Calculated properties

When the reaction O-SiMe(NMe2)2* + NH3 → O-SiMe(NH2)(NMe2)* + HNMe2 (co-reactant's ligand exchange; following O-H* + SiMe(NMe2)3 → O-SiMe(NMe2)2* + HNMe2; the grafted Si is bonded to one O of the surface) on α-cristobalite SiO2(101) with 4.9 single silanols per nm² (1.63 nm² cell) is calculated with r2SCAN+rVV10 (remark: this method missed its lab check on barriers; a higher saddle may lie on the way; a lower path may exist), the energy barrier relative to the adsorbed reactants is 1.58 eV, the transition-state energy relative to the separated reactants is 0.91 eV and the reverse energy barrier from the product state before desorption is 1.33 eV.

When the etch step (*Ge)GeF3 + Br(g) → *Ge• + GeBrF3(g) (Br• breaking the last Ge-Ge back bond; once the site has reacted with 2 F2) on Ge(110), with one F on each top Ge atom (1.36 nm² cell) is calculated with HSE06-D3(BJ)//r2SCAN+rVV10 (remark: this method missed its lab check on barriers; semilocal DFT tends to lower or remove radicals' barriers), the activation barrier relative to the adsorbed state is 0.39 eV.